A neutral La-on-Au antisite (5-fold site) in LaAu2Ge2 (space group P4/nmm) (30-atom cell) was studied in r²SCAN, where its mean outward relaxation of the nearest neighbours around the defect equals 0.335 angstrom and its largest atomic shift in the host crystal equals 0.515 angstrom.